Q: What does transition-state theory on r2SCAN+rVV10 give for a single Nb adatom at a type-A step edge (square microfacet) of Ag(111) (remark: this method missed its lab check on barriers; the adatom is metastable, as it's lower once it enters or rearranges the surface)?
A: The rate constant k(25 °C) per path for hops along the step's lower edge is 7.1e+06 s⁻¹, the rate constant k(100 °C) per path for hops along the step's lower edge is 9.3e+07 s⁻¹, the rate constant k(250 °C) per path for hops along the step's lower edge is 1.7e+09 s⁻¹ and the rate constant k(400 °C) per path for hops along the step's lower edge is 8.9e+09 s⁻¹.

Task: estimate the transition-state theory on RPBE result for a single Hf adatom at a close-packed step of Ni(100) (remark: the same calculation in r2SCAN+rVV10 missed its lab check on barriers; the adatom is metastable, as it's lower once it enters or rearranges the surface).
Answer: rate constant k(25 °C) per path for hops along the step's lower edge 2.6e+06 s⁻¹, rate constant k(100 °C) per path for hops along the step's lower edge 3.9e+07 s⁻¹, rate constant k(250 °C) per path for hops along the step's lower edge 8.6e+08 s⁻¹ and rate constant k(400 °C) per path for hops along the step's lower edge 4.8e+09 s⁻¹